## tetragonal Ac2HfN2Se2 in I4/mmm
r²SCAN results
minimum hafnium–nitrogen bond distance d_min: 2.18 Å
minimum hafnium–selenium bond distance d_min: 2.77 Å
minimum actinium–nitrogen bond distance d_min: 2.84 Å

## rhombohedral Li2SnVBr6 in R3
r2SCAN+U+rVV10 results
mean Bader charge on lithium atoms: 0.91 e
mean Bader charge on tin atoms: 1.20 e
mean Bader charge on vanadium atoms: 1.36 e
mean Bader charge on bromine atoms: -0.73 e

## K3RuH7 in Fmm2
r²SCAN results
Ru-site V_zz: -9.60 ×10²¹ V/m²
η_Q(Ru): 0.07
absolute value of the nuclear quadrupole coupling constant of ruthenium: 107 MHz
highest-frequency Ru NQR line: 32.0 MHz

## tetragonal ScNi4Sn6 in I-42m
r²SCAN results
atomic volume: 19.0 Å3/atom

## monoclinic La4Pd2Au5 in P2/m
r²SCAN results
formation energy from the elements: -0.86 eV per atom

## CrAsTe in P213
r²SCAN results
on-site magnetic moment m_Cr: 3.00 μ_B
on-site magnetic moment m_As: -0.16 μ_B
on-site magnetic moment m_Te: -0.08 μ_B

## triclinic Mg2B2O5
r²SCAN results
electron effective mass: 0.49 m0

## rhombohedral YFeF6 in R-3
r2SCAN+U shifted to the HSE06 gap results
n(0): 1.45
high-frequency dielectric constant ε_∞: 2.12
n(589 nm): 1.47
birefringence Δn at long wavelengths: 0.003
optical anisotropy Δn (589 nm): 0.003
ν_d: 54

## ScTaIr6 in P4/mmm
r²SCAN results
density of electronic states at ε_F: 0.71 per eV per atom

## CdIn2Po4 in I-4
r2SCAN+rVV10 results
mean Bader basin volume V_Bader of Cd: 26.5 Å3
mean Bader basin volume V_Bader of In: 27.4 Å3
mean Bader basin volume V_Bader of Po: 45.9 Å3

## monoclinic BiPtO3 in P2_1/m
r²SCAN results
C44: 63.5 GPa
C55: 50.4 GPa
C66: 47.0 GPa
C15: 6.9 GPa
C25: -0.4 GPa
C35: 29.3 GPa

## monoclinic LiUI4 in C2/m
r2SCAN+rVV10 results
effective electron mass in the b direction: 0.51 m0
electron effective mass m_e* at 10° from a: 1.1 m0
effective electron mass at 10° to the ab-plane normal: 8.7 m0